bare Rh(111), surface Rh atom (bonded to H and 9 Rh, and to Si of the adsorbate; 0.1 Å above the adsorbate-free surface's top heavy atom; one of 2 alike) beside intact adsorbed SiH2, coverage 1.01 per nm² by RPBE ΔSCF on r2SCAN+rVV10 geometries (remark: its lab check passed, but had no case like this; partly dissociated, with a bond stretched by over 18%; at best metastable, as a reacted form is lower) => binding energy of the Rh 3d5/2 photoemission line (zero at the Fermi level, calibrated using one measured line) 307.24 eV, binding energy offset of the rhodium 3d5/2 photoemission peak from the substrate's own peak 0.02 eV